First-principles data

1. Zr2Pt6B in Fm-3m: r2SCAN computed band gap 0.00 eV
2. Cs2TiF2Cl4 in C2/m: HSE06 computed band gap 3.57 eV
3. Nb2FeIr3 in Cmmm: TM computed band gap 0.00 eV
4. Zr2GeSiO8 in I-4: HSE06@PBE computed band gap 6.17 eV